Simulation summary

formula & space group & case & functional & remark & result \\
\hline
TaIrSi & Pnma & - & DFT (r2SCAN) & - & quadrupole coupling size (Ir) 95.3 MHz; highest NQR line (Ir) 54.6 MHz \\
tetragonal TiPb$_{9}$O$_{11}$ & P4 & - & r2SCAN with spin–orbit coupling & - & undoped Seebeck coefficient (900 K) -829 μV/K \\
orthorhombic ZnCo$_{2}$HfY & Imm2 & - & r2SCAN with spin–orbit coupling & - & orbital moments (spins along c, Hf) -0.005 μB \\
Ba2Sn & Pnma & Gd on Ba's site, site 4c at 0.15 0.25 0.58, in the growth that favours it most & r2SCAN with HSE06 band edges & further charges may be stable & formation energy with Fermi level at valence band top (charge +1) -0.02 eV; formation energy with Fermi level at valence band top (charge 0) 0.34 eV \\
tetragonal ordered Mg$_{0.5}$Hg$_{0.5}$SnAs$_{2}$ & I$\bar{4}$ & As vacancy ($\mathrm{V_{As}}$) & hybrid DFT (HSE06) & - & transition level above valence band (+1/0) 0.31 eV; transition level below conduction band (+1/0) 0.15 eV \\
monoclinic HfO$_{2}$ & - & substitutional Bi impurity at the Hf site ($\mathrm{Bi_{Hf}}$), in the growth that favours it most & r2SCAN with HSE06 band edges & further charges may be stable & formation energy with Fermi level at valence band top (charge +1) -0.54 eV; formation energy with Fermi level at valence band top (charge 0) 1.53 eV; formation energy with Fermi level at valence band top (charge -1) 3.52 eV \\
orthorhombic AlAgO$_{2}$ & - & substitutional Mn impurity at the Al site ($\mathrm{Mn_{Al}}$), in equilibrium with the phases into which the crystal would decompose & r2SCAN with HSE06 band edges & further charges may be stable & formation energy with Fermi level at valence band top (charge +2) -0.32 eV; formation energy with Fermi level at valence band top (charge +1) 0.42 eV \\
Ti2Pt9Au & P4/mmm & 197Au Mössbauer spectrum & DFT (r2SCAN) & - & quadrupole splitting (Au) 0.65 mm/s; field gradient Vzz (Au) 6.10 ×10²¹ V/m²; field gradient's asymmetry (Au) 0.00 \\
monoclinic SbO$_{2}$F & Cc & - & DFT (r2SCAN) & - & rms displacement at 298 K (Sb, a) 0.059 Å; rms displacement at 298 K (Sb, b) 0.062 Å; rms displacement at 298 K (Sb, c) 0.061 Å; rms displacement at 298 K (O, a) 0.081 Å; rms displacement at 298 K (O, b) 0.086 Å; rms displacement at 298 K (O, c) 0.092 Å \\
orthorhombic ordered MgTe$_{0.75}$S$_{0.25}$ & Pmm2 & - & r2SCAN+rVV10 & - & rms displacement along one axis at 298 K (Mg) 0.136 Å; rms displacement along one axis at 298 K (Te) 0.127 Å; rms displacement along one axis at 298 K (S) 0.118 Å \\
Fd-3m C(110) on F-43m BeSe(110) & - & - & r2SCAN+rVV10 & - & work of separation 1.09 J/m²; interface dipole 0.81 eV \\
trigonal Hf$_{2}$BiBa$_{3}$O$_{9}$ & P$\bar{3}$m1 & - & r2SCAN shifted to the HSE06 gap & - & theoretical onset above band gap 0.03 eV; onset of direct absorption at 10 per μm 1.30 eV; direct absorption at 589 nm 0.00 per μm; efficiency of an ideal solar cell 0.5 μm thick by direct absorption 6.5 % \\